Relaxed structures from a DFT study of Ga on Al's site near the interface of amorphous Al2O3 on amorphous InGaZnO4

They can include metastable forms and reference structures, such as a clean host or a free molecule. Learned potentials proposed many of the starting structures, and made any amorphous part.

A periodic cell (Al51Ga21In20O158Zn20), relaxed in r2SCAN:
270
Lattice="11 0 0 0 11 0 0 0 25.6374" pbc="T T T"
O 0.239 9.883 0.225
Ga 8.281 3.699 0.348
O 7.537 9.349 0.287
In 2.537 3.859 0.542
O 5.603 7.037 0.504
Zn 6.846 0.136 0.6
Zn 3.537 0.493 0.649
In 3.542 7.464 1.043
Ga 5.634 5.213 1.09
O 8.968 5.281 1.121
In 9.383 9.03 1.084
O 5.796 3.175 1.191
In 10.938 6.094 1.192
O 1.316 7.724 1.173
O 3.779 5.323 1.362
O 3.317 9.738 1.533
O 9.062 2.611 1.642
O 3.055 2.115 1.672
Zn 10.957 2.83 1.686
O 0.398 0.904 1.761
Zn 1.44 9.639 1.843
O 0.91 4.409 2.203
O 5.781 0.212 2.322
O 8.794 10.531 2.502
Ga 5.768 2.039 2.566
O 9.629 7.488 2.56
O 6.371 5.526 2.86
Zn 8.43 5.767 2.967
O 4.303 7.659 3.048
Ga 10.356 0.249 3.117
In 4.271 9.828 3.433
Ga 2.83 1.962 3.464
Zn 8.818 2.829 3.539
O 0.399 9.685 3.518
O 1.051 6.666 3.707
O 7.135 2.01 3.81
O 4.582 2.624 3.898
Zn 4.983 4.635 3.971
Ga 1.34 4.828 3.982
Ga 10.74 7.935 3.976
O 2.904 0.285 4.142
In 7.365 10.859 4.13
Zn 2.881 7.074 4.24
O 9.331 4.503 4.276
In 6.015 7.277 4.297
O 1.636 2.961 4.396
O 10.098 1.434 4.5
O 6.005 9.341 4.459
O 3.205 5.147 4.566
O 7.91 6.855 5.014
Zn 1.612 10.132 5.049
O 2.962 8.773 5.117
Ga 5.696 2.371 5.503
O 6.168 4.175 5.526
O 8.755 10.027 5.497
Zn 0.102 2.933 5.674
O 10.646 8.085 5.776
O 6.577 0.848 5.942
O 0.84 4.878 5.904
In 8.259 4.954 5.977
O 5.049 6.791 6.134
In 2.779 4.009 6.382
In 9.757 0.518 6.49
O 4.122 2.288 6.594
In 8.656 8.202 6.596
Zn 0.279 6.503 6.744
O 0.822 10.723 6.728
In 3.867 8.267 6.934
O 9.696 2.607 7.029
Zn 2.707 0.906 7.121
O 1.471 2.5 7.195
O 4.112 10.374 7.315
Zn 5.63 5.368 7.382
O 9.393 6.27 7.401
O 1.731 7.662 7.615
In 6.333 10.789 7.667
O 7.397 4.417 7.808
O 7.02 8.781 7.797
Ga 0.8 9.273 7.896
O 3.981 4.485 8.022
O 8.416 0.391 8.144
In 8.063 2.533 8.502
Ga 4.396 2.697 8.55
O 6.058 1.854 8.635
O 10.098 9.026 8.608
In 0.233 3.033 8.817
Zn 8.511 5.499 9.036
O 3.313 1.155 9.141
O 4.176 8.307 9.051
Ga 3.853 10.203 9.223
O 5.913 6.096 9.279
O 1.931 9.75 9.354
O 10.938 1.098 9.551
O 9.411 3.786 9.637
Zn 2.247 7.593 9.576
In 6.288 8.131 9.656
O 5.68 10.369 9.805
O 1.707 3.88 9.998
In 9.341 10.91 9.979
Zn 1.631 0.497 10.147
Ga 9.978 7.883 10.119
O 8.306 7.06 10.226
O 4.552 3.408 10.373
Ga 4.692 5.274 10.362
O 0.483 6.914 10.371
Zn 6.093 1.246 10.538
O 8.046 1.482 10.586
O 3.196 6.41 10.773
Ga 2.897 2.985 11.177
O 9.767 9.358 11.283
In 1.253 5.335 11.575
O 2.175 1.398 11.721
In 9.155 2.844 11.706
O 3.384 9.383 11.822
O 5.431 5.936 12.028
Zn 7.516 6.289 11.968
Ga 4.22 7.519 11.98
O 5.893 8.491 11.964
O 5.223 1.226 12.226
O 10.919 3.735 12.172
O 8.114 4.547 12.39
Zn 5.01 10.333 12.387
O 2.869 4.228 12.507
O 10.136 1.124 12.773
Ga 0.955 1.3 13.08
Ga 9.808 8.925 13.076
O 8.306 7.755 13.203
Ga 2.292 9.157 13.323
O 0.565 8.28 13.396
Zn 4.351 4.898 13.452
O 3.258 7.383 13.515
Ga 5.951 2.045 13.663
O 0.678 5.591 13.665
O 7.807 2.216 13.762
Ga 6.702 8.459 13.763
Al 0.004 4.013 13.921
O 1.511 10.775 13.94
O 5.875 3.843 14.011
Al 7.747 4.093 14.055
O 6.272 10.217 14.057
O 0.992 2.62 14.334
O 9.498 9.947 14.549
Al 0.691 6.991 14.633
In 9.316 1.075 14.778
O 9.465 3.893 14.833
O 7.465 5.621 15.027
O 3.127 9.275 15.096
O 5.759 7.655 15.226
O 4.15 5.744 15.344
Al 3.668 7.556 15.327
O 5.339 1.476 15.352
O 10.221 7.252 15.55
Al 1.964 10.468 15.683
Al 6.201 10.959 15.664
O 3.088 3.448 15.812
Al 5.846 5.766 15.85
O 1.994 6.816 15.767
Al 8.666 6.514 16.027
Al 9.853 8.989 15.997
Al 1.407 2.571 16.088
Al 2.494 5.093 16.103
O 7.85 0.326 16.213
O 2.258 1.052 16.286
O 0.703 4.303 16.326
O 10.527 1.906 16.426
Al 4.63 2.813 16.368
O 8.229 8.274 16.37
O 0.456 9.696 16.396
Al 9.83 3.608 16.664
O 5.766 4.159 16.764
O 5.55 9.788 16.798
Al 6.551 8.271 16.957
O 8.075 2.829 17.228
O 8.923 5.183 17.186
O 3.984 7.721 17.279
O 6.662 6.457 17.385
Al 7.298 4.353 17.619
O 2.735 10.216 17.668
Al 7.929 1.167 17.772
O 4.349 1.983 17.88
O 2.588 5.247 17.876
Al 4.201 9.365 17.853
Al 2.669 1.122 18.125
O 1.541 2.591 18.07
Al 0.983 9.627 18.11
Al 2.764 6.925 18.311
O 10.29 3.53 18.498
Al 1.085 4.362 18.455
O 6.516 0.541 18.632
O 1.432 8.01 18.599
Al 10.898 1.824 18.68
O 6.785 8.559 18.733
O 10.246 9.106 18.677
O 9.345 0.817 18.768
O 0.083 5.819 18.752
O 0.891 0.242 18.861
Al 9.47 5.101 19.214
Al 7.239 6.849 19.195
O 7.49 4.818 19.316
Al 10.77 7.453 19.33
Al 5.191 1.588 19.426
O 8.982 6.895 19.451
O 4.538 9.403 19.641
Al 9.483 10.32 19.71
O 3.382 1.021 19.845
Al 6.395 10.009 19.815
O 3.488 6.745 19.908
O 1.683 4.318 20.285
O 6.149 2.806 20.388
O 5.985 6.456 20.405
O 0.411 1.949 20.465
O 8 10.209 20.572
Al 0.971 0.272 20.746
Al 6.2 4.635 20.738
Al 2.992 5.35 20.844
Al 4.812 7.805 20.768
O 5.576 0.423 20.859
O 9.823 4.734 20.92
O 2.156 9.91 20.856
Al 3.831 10.67 20.919
O 0.457 7.32 21.044
O 10.498 10.332 21.123
O 4.414 4.446 21.328
Al 1.279 3.038 21.478
O 6.133 8.866 21.463
Al 6.591 1.729 21.848
Al 1.706 8.449 21.755
Al 0.172 5.667 21.867
O 3.494 8.058 22.046
Al 7.534 9.65 22.193
O 8.304 2.336 22.265
O 7.244 4.837 22.267
Al 8.94 4.164 22.368
O 2.114 5.8 22.37
O 2.704 2.619 22.51
O 1.012 0.561 22.551
O 3.859 0.037 22.724
O 0.29 3.879 22.663
Al 10.598 10.292 22.918
O 6.938 0.162 23.018
Al 4.174 3.643 22.965
O 9.019 9.068 23.013
O 5.633 2.587 23.12
O 9.843 5.956 23.074
Al 2.495 1.001 23.318
O 0.782 8.918 23.281
Ga 3.391 6.788 23.399
O 4.791 5.629 23.55
Al 6.545 5.59 23.713
Al 9.186 7.421 23.749
Al 5.289 10.736 23.738
Al 8.667 1.711 23.897
O 7.449 7.085 24.096
O 9.979 0.528 24.2
O 9.279 3.528 24.265
O 5.375 9.122 24.271
Al 0.059 3.883 24.384
O 3.975 3.335 24.746
O 2.635 7.673 24.76
O 2.131 0.531 24.951
Al 5.675 2.6 25.015
Al 0.944 8.339 25.027
O 6.703 4.529 25.141
O 5.164 0.79 25.195
O 7.474 1.897 25.211
O 0.973 5.104 25.232
O 10.197 7.627 25.212
Al 6.469 8.178 25.157
O 0.562 2.539 25.394
Al 0.436 0.712 25.518

A periodic cell (Al51Ga21In20O158Zn20, charge +2), relaxed in r2SCAN:
270
Lattice="11 0 0 0 11 0 0 0 25.6374" pbc="T T T"
Ga 8.3 3.739 0.292
O 7.584 9.468 0.266
O 0.273 9.914 0.251
In 2.578 3.942 0.501
O 5.685 7.161 0.642
Zn 6.932 0.238 0.696
Zn 3.547 0.533 0.686
Ga 5.686 5.281 1.087
O 8.969 5.313 1.099
In 3.562 7.498 1.117
In 9.42 9.086 1.085
O 5.844 3.226 1.185
In 10.95 6.133 1.176
O 1.367 7.719 1.167
O 3.834 5.37 1.355
O 9.097 2.699 1.627
O 3.344 9.811 1.619
O 3.079 2.196 1.655
Zn 0.011 2.884 1.65
O 0.403 0.962 1.75
Zn 1.466 9.646 1.854
O 0.926 4.474 2.199
O 5.831 0.293 2.377
O 8.793 10.613 2.481
Ga 5.798 2.126 2.59
O 9.633 7.529 2.559
O 6.39 5.552 2.883
Zn 8.439 5.81 2.955
Ga 10.37 0.301 3.107
O 4.299 7.689 3.115
Ga 2.839 2.026 3.452
Zn 8.857 2.872 3.529
O 0.394 9.724 3.513
In 4.274 9.881 3.508
O 1.048 6.716 3.747
O 7.152 2.116 3.853
O 4.59 2.7 3.906
Zn 4.965 4.705 3.973
Ga 1.329 4.871 3.992
Ga 10.726 7.978 3.992
In 7.369 10.923 4.138
O 2.916 0.369 4.189
O 9.351 4.56 4.254
Zn 2.868 7.122 4.295
In 6.035 7.322 4.316
O 1.629 3.008 4.381
O 10.105 1.477 4.499
O 6.025 9.383 4.482
O 3.196 5.193 4.601
O 7.923 6.895 5.039
Zn 1.601 10.195 5.04
O 2.955 8.836 5.143
Ga 5.697 2.424 5.513
O 8.759 10.067 5.487
O 6.146 4.248 5.574
Zn 0.129 2.942 5.678
O 10.641 8.126 5.799
O 6.553 0.887 5.944
O 0.835 4.903 5.925
In 8.31 4.993 5.973
O 5.045 6.82 6.149
In 2.78 4.065 6.419
In 9.756 0.553 6.491
O 4.126 2.351 6.614
In 8.653 8.25 6.612
Zn 0.28 6.534 6.75
O 0.816 10.759 6.731
O 9.702 2.647 7.033
In 3.86 8.289 6.955
Zn 2.717 0.927 7.102
O 1.487 2.534 7.204
Zn 5.659 5.372 7.343
O 4.12 10.388 7.331
O 9.398 6.293 7.413
O 1.731 7.68 7.612
In 6.323 10.814 7.667
O 7.423 4.435 7.796
O 7.013 8.808 7.805
Ga 0.785 9.289 7.875
O 8.408 0.412 8.136
O 4 4.525 8.089
In 8.064 2.539 8.521
Ga 4.384 2.687 8.57
O 10.083 9.042 8.603
O 6.055 1.873 8.653
In 0.211 3.051 8.803
Zn 8.523 5.507 9.037
O 3.295 1.155 9.125
O 4.163 8.309 9.078
O 5.905 6.106 9.226
Ga 3.84 10.212 9.241
O 1.913 9.753 9.345
O 10.908 1.121 9.541
Zn 2.211 7.62 9.584
O 9.401 3.804 9.661
In 6.29 8.149 9.659
O 5.669 10.377 9.816
O 1.651 3.889 10.038
In 9.328 10.91 9.977
Zn 1.604 0.512 10.104
Ga 9.956 7.899 10.116
Ga 4.607 5.261 10.214
O 8.287 7.059 10.22
O 4.502 3.397 10.389
O 0.455 6.916 10.352
Zn 6.086 1.245 10.554
O 8.036 1.487 10.583
O 3.152 6.385 10.74
Ga 2.856 2.985 11.195
O 9.735 9.358 11.287
In 1.178 5.345 11.588
O 2.152 1.384 11.693
In 9.157 2.806 11.735
O 3.386 9.348 11.795
O 5.407 5.877 11.933
Ga 4.211 7.493 11.928
O 5.896 8.436 11.943
Zn 7.505 6.28 11.956
O 5.194 1.204 12.228
O 10.893 3.716 12.273
O 8.125 4.544 12.385
Zn 5.003 10.303 12.381
O 2.826 4.234 12.541
O 10.118 1.067 12.754
Ga 0.939 1.223 13.048
Ga 9.794 8.921 13.085
O 8.3 7.73 13.201
Ga 2.296 9.11 13.3
Zn 4.369 4.907 13.385
O 0.552 8.271 13.384
O 3.276 7.336 13.476
O 0.598 5.617 13.622
Ga 5.926 2.026 13.658
O 7.785 2.185 13.727
Ga 6.697 8.427 13.764
O 1.535 10.729 13.912
O 5.879 3.844 13.958
O 6.25 10.182 14.041
Al 0.066 4.012 14.086
Al 7.757 4.062 14.052
O 1.025 2.528 14.292
Al 0.659 6.992 14.63
O 9.484 9.922 14.572
In 9.293 1.048 14.769
O 9.429 3.812 14.829
O 7.464 5.579 15.023
O 3.134 9.225 15.074
O 5.742 7.604 15.212
O 4.139 5.687 15.309
Al 3.666 7.505 15.3
O 5.327 1.456 15.351
O 10.216 7.233 15.589
Al 6.181 10.925 15.649
O 1.992 6.778 15.718
Al 1.967 10.421 15.656
O 3.08 3.399 15.819
Al 5.831 5.698 15.823
O 0.671 4.268 16.033
Al 8.654 6.484 16.028
Al 9.835 8.971 16.042
Al 1.419 2.518 16.061
Al 2.462 5.05 16.058
O 7.824 0.306 16.204
O 2.255 0.996 16.294
O 8.195 8.237 16.348
O 10.539 1.876 16.407
Al 4.6 2.752 16.404
O 0.471 9.658 16.364
Al 9.811 3.565 16.65
O 5.757 4.093 16.745
O 5.538 9.749 16.782
Al 6.524 8.219 16.929
O 8.082 2.801 17.221
O 8.935 5.144 17.182
O 3.969 7.66 17.271
O 6.651 6.386 17.362
Al 7.285 4.316 17.61
O 2.727 10.152 17.67
Al 7.9 1.145 17.763
O 2.51 5.21 17.832
Al 4.195 9.308 17.832
O 4.3 1.928 17.919
O 1.536 2.577 18.045
Al 2.638 1.05 18.137
Al 0.983 9.582 18.079
Al 2.74 6.874 18.31
O 10.323 3.508 18.479
O 6.49 0.531 18.64
Al 1.169 4.293 18.638
O 1.373 7.938 18.552
O 10.19 9.093 18.565
O 9.332 0.811 18.741
Al 10.895 1.789 18.661
O 6.756 8.497 18.71
O 0.879 0.209 18.827
O 0.124 5.734 18.916
Al 7.209 6.781 19.138
Al 9.451 5.028 19.216
O 7.479 4.731 19.321
O 8.953 6.824 19.331
Al 10.694 7.438 19.255
Al 5.119 1.51 19.467
O 4.557 9.345 19.614
Al 9.476 10.302 19.657
Al 6.386 9.972 19.784
O 3.338 0.883 19.881
O 3.478 6.725 19.913
O 1.884 4.234 20.337
O 5.962 6.382 20.344
O 5.995 2.798 20.449
O 0.448 1.921 20.453
O 7.992 10.177 20.515
Al 0.978 0.202 20.719
Al 4.857 7.763 20.708
Al 6.158 4.616 20.784
O 2.063 9.76 20.837
O 5.568 0.348 20.877
O 9.771 4.692 20.948
Al 3.764 10.467 20.947
Al 2.965 5.468 21.029
O 0.111 7.464 20.995
O 10.45 10.362 21.084
Al 1.314 2.994 21.486
O 6.197 8.775 21.458
O 4.379 4.559 21.616
Al 6.595 1.655 21.815
Al 0.053 5.755 21.828
Al 1.668 8.194 21.77
O 3.603 8.249 21.95
O 1.825 6.292 22.116
Al 7.585 9.613 22.142
O 8.267 2.329 22.246
O 7.195 4.842 22.297
Al 8.862 4.159 22.388
O 1.007 0.468 22.535
O 2.703 2.453 22.508
O 0.461 3.99 22.642
O 3.874 10.919 22.767
Al 4.15 3.377 22.925
Al 10.608 10.243 22.876
O 7 0.113 23.014
O 9.058 9.072 22.993
O 5.614 2.394 23.133
O 9.788 5.945 23.092
Al 2.478 0.848 23.314
O 0.767 8.851 23.278
O 5.006 6.314 23.598
Ga 4.147 7.881 23.64
Al 6.602 5.735 23.717
Al 9.273 7.462 23.774
Al 5.359 10.839 23.751
Al 8.688 1.69 23.866
O 10.001 0.522 24.188
O 9.317 3.53 24.196
O 7.574 7.155 24.206
Al 0.102 3.929 24.337
O 5.417 9.144 24.278
O 4.063 3.473 24.696
O 2.799 8.042 24.833
O 2.148 0.528 24.975
Al 5.714 2.642 25.031
Al 1.021 8.396 25.032
O 6.707 4.588 25.104
O 5.201 0.812 25.247
O 7.513 1.946 25.198
O 0.996 5.145 25.224
O 10.258 7.66 25.244
Al 6.577 8.217 25.235
O 0.583 2.572 25.353
Al 0.442 0.741 25.508

A periodic cell (Al51Ga21In20O158Zn20, charge -1, net moment 1 μB), relaxed in r2SCAN:
270
Lattice="11 0 0 0 11 0 0 0 25.6374" pbc="T T T"
O 7.596 9.482 0.236
O 0.285 9.928 0.23
Ga 8.303 3.763 0.314
In 2.57 3.948 0.492
O 5.683 7.172 0.607
Zn 6.964 0.259 0.695
Zn 3.566 0.542 0.689
Ga 5.687 5.295 1.077
O 8.961 5.346 1.085
In 3.563 7.512 1.106
O 1.368 7.731 1.143
In 9.429 9.095 1.077
O 5.847 3.232 1.168
In 10.946 6.145 1.183
O 3.832 5.386 1.308
O 3.083 2.208 1.638
O 9.089 2.675 1.601
O 3.347 9.81 1.59
O 0.408 0.971 1.738
Zn 10.993 2.895 1.654
Zn 1.47 9.655 1.85
O 0.938 4.476 2.174
O 5.814 0.295 2.332
O 9.644 7.543 2.545
O 8.795 10.621 2.453
Ga 5.799 2.123 2.575
O 6.391 5.556 2.853
Zn 8.441 5.821 2.963
Ga 10.371 0.308 3.097
O 4.297 7.694 3.094
Ga 2.84 2.033 3.439
Zn 8.858 2.882 3.513
O 0.398 9.731 3.498
In 4.273 9.88 3.492
O 1.06 6.721 3.703
O 7.167 2.089 3.812
O 4.593 2.687 3.889
Zn 4.992 4.701 3.986
Ga 1.335 4.876 3.976
Ga 10.738 7.979 3.987
O 2.897 0.36 4.137
In 7.381 10.927 4.136
O 9.363 4.562 4.247
Zn 2.879 7.12 4.3
In 6.036 7.322 4.31
O 1.615 3.008 4.35
O 6.035 9.387 4.442
O 10.102 1.48 4.484
O 3.203 5.187 4.569
O 7.934 6.89 5.007
Zn 1.603 10.196 5.045
O 2.963 8.843 5.135
Ga 5.697 2.427 5.514
O 6.173 4.229 5.532
O 8.773 10.066 5.474
Zn 0.118 2.964 5.666
O 10.66 8.13 5.787
O 6.552 0.884 5.929
O 0.845 4.918 5.897
In 8.293 4.979 5.972
O 5.043 6.825 6.13
In 2.784 4.074 6.407
In 9.766 0.556 6.491
O 4.121 2.345 6.594
In 8.661 8.244 6.602
O 0.829 10.761 6.738
Zn 0.281 6.536 6.759
O 9.699 2.654 7.019
In 3.869 8.297 6.956
Zn 2.714 0.939 7.109
O 1.48 2.542 7.18
O 4.126 10.405 7.328
Zn 5.65 5.399 7.375
O 9.401 6.303 7.401
O 1.739 7.68 7.623
In 6.328 10.831 7.675
O 7.413 4.44 7.802
O 7.016 8.822 7.798
Ga 0.8 9.293 7.895
O 8.411 0.425 8.136
O 3.995 4.524 8.059
In 8.069 2.561 8.514
O 6.053 1.881 8.642
Ga 4.389 2.717 8.561
O 10.1 9.045 8.623
In 0.228 3.063 8.8
Zn 8.521 5.523 9.032
O 3.296 1.185 9.126
O 4.178 8.33 9.07
Ga 3.848 10.227 9.237
O 5.926 6.12 9.269
O 1.929 9.77 9.357
O 10.903 1.14 9.566
Zn 2.242 7.606 9.592
O 9.423 3.819 9.653
In 6.301 8.156 9.661
O 5.659 10.406 9.849
O 1.694 3.887 10.013
In 9.32 10.915 9.984
Zn 1.605 0.529 10.109
Ga 9.983 7.897 10.136
O 8.312 7.067 10.241
Ga 4.682 5.28 10.313
O 4.541 3.41 10.393
O 0.486 6.919 10.391
Zn 6.088 1.292 10.56
O 8.04 1.513 10.589
O 3.193 6.396 10.766
Ga 2.88 2.988 11.193
O 9.771 9.365 11.307
In 1.216 5.318 11.596
O 2.174 1.382 11.705
In 9.197 2.846 11.7
O 3.385 9.35 11.821
O 5.434 5.917 12.007
Zn 7.524 6.262 11.959
Ga 4.223 7.499 11.965
O 5.895 8.476 11.969
O 5.201 1.224 12.249
O 10.961 3.672 12.251
Zn 5.023 10.321 12.338
O 8.121 4.519 12.398
O 2.836 4.212 12.543
O 10.113 1.073 12.772
Ga 0.936 1.259 13.042
Ga 9.8 8.925 13.097
O 8.309 7.732 13.225
Ga 2.296 9.117 13.316
Zn 4.359 4.886 13.409
O 0.556 8.27 13.422
O 3.266 7.349 13.507
Ga 5.92 2.031 13.694
O 0.612 5.596 13.654
O 7.772 2.172 13.786
Ga 6.695 8.431 13.758
O 1.529 10.745 13.914
O 5.87 3.838 14.03
Al 0.064 3.98 14.031
Al 7.757 4.043 14.053
O 6.266 10.187 14.058
O 0.998 2.512 14.345
Al 0.666 6.976 14.647
O 9.495 9.926 14.59
In 9.311 1.061 14.78
O 9.453 3.796 14.837
O 7.479 5.564 15.036
O 3.122 9.231 15.108
O 5.747 7.597 15.218
O 4.132 5.69 15.34
Al 3.659 7.504 15.317
O 5.322 1.44 15.388
O 10.221 7.229 15.608
Al 1.95 10.434 15.649
Al 6.199 10.921 15.66
O 3.081 3.394 15.842
Al 5.835 5.67 15.812
O 1.988 6.776 15.753
Al 8.657 6.481 16.037
Al 9.839 8.968 16.049
Al 1.417 2.516 16.089
O 0.678 4.26 16.127
Al 2.466 5.045 16.083
O 7.839 0.295 16.223
O 2.253 0.991 16.319
Al 4.602 2.749 16.423
O 8.199 8.233 16.361
O 0.471 9.663 16.382
O 10.544 1.865 16.48
Al 9.84 3.574 16.659
O 5.75 4.09 16.781
O 5.543 9.744 16.786
Al 6.519 8.206 16.922
O 8.083 2.798 17.228
O 8.938 5.139 17.188
O 3.976 7.663 17.286
O 6.655 6.378 17.36
Al 7.293 4.313 17.613
O 2.734 10.158 17.71
Al 7.902 1.145 17.771
Al 4.2 9.311 17.835
O 4.297 1.927 17.942
O 2.542 5.208 17.857
O 1.548 2.576 18.072
Al 0.991 9.583 18.095
Al 2.636 1.047 18.158
Al 2.745 6.876 18.321
O 10.319 3.509 18.499
O 6.488 0.525 18.642
Al 10.886 1.79 18.635
Al 1.156 4.308 18.615
O 1.382 7.942 18.563
O 10.198 9.095 18.581
O 6.751 8.492 18.706
O 0.869 0.212 18.833
O 9.322 0.813 18.762
O 0.12 5.748 18.872
Al 7.214 6.778 19.133
Al 9.465 5.04 19.21
O 7.483 4.727 19.325
O 8.948 6.828 19.329
Al 10.698 7.434 19.27
Al 5.119 1.497 19.482
O 4.563 9.342 19.617
Al 9.481 10.304 19.665
Al 6.387 9.965 19.782
O 3.339 0.87 19.904
O 3.479 6.736 19.93
O 1.865 4.258 20.336
O 5.963 6.377 20.333
O 6.01 2.787 20.445
O 0.444 1.927 20.452
O 7.993 10.166 20.512
Al 0.971 0.216 20.722
Al 4.865 7.758 20.712
Al 6.164 4.612 20.773
O 2.037 9.759 20.827
O 5.576 0.339 20.881
O 9.788 4.706 20.942
Al 2.961 5.473 21.038
O 0.105 7.471 21
Al 3.747 10.431 20.961
O 10.437 10.393 21.098
Al 1.304 3.012 21.473
O 6.209 8.762 21.457
O 4.38 4.543 21.586
Al 6.61 1.652 21.814
Al 0.071 5.782 21.817
Al 1.649 8.184 21.758
O 3.612 8.311 21.932
O 1.853 6.3 22.144
Al 7.587 9.613 22.141
O 8.277 2.339 22.244
O 7.203 4.849 22.285
Al 8.881 4.188 22.382
O 1.014 0.473 22.538
O 2.699 2.465 22.493
O 0.461 3.998 22.643
O 3.872 10.934 22.767
Al 4.153 3.379 22.907
Al 10.611 10.253 22.882
O 6.998 0.112 23.001
O 9.06 9.082 22.994
O 5.618 2.401 23.118
O 9.793 5.949 23.087
Al 2.481 0.868 23.312
O 0.768 8.861 23.273
O 5.015 6.338 23.512
Ga 4.146 7.894 23.621
Al 6.597 5.747 23.699
Al 5.361 10.852 23.745
Al 9.279 7.467 23.766
Al 8.712 1.73 23.871
O 10.007 0.542 24.184
O 9.321 3.548 24.192
O 7.574 7.166 24.185
Al 0.103 3.952 24.336
O 5.42 9.156 24.263
O 4.063 3.483 24.675
O 2.804 8.052 24.814
O 2.159 0.555 24.973
Al 5.72 2.656 25.019
Al 1.024 8.403 25.022
O 6.701 4.597 25.082
O 5.203 0.829 25.228
O 7.511 1.957 25.177
O 0.993 5.169 25.215
O 10.261 7.674 25.23
Al 6.583 8.232 25.22
O 0.588 2.591 25.344
Al 0.453 0.758 25.51
